DFT results

At the r2SCAN+rVV10 level, bct In(101)/tetragonal LaOF(001) (remark: this method failed a lab check: work of separation) shows a work of interfacial separation of 0.476 J m-2.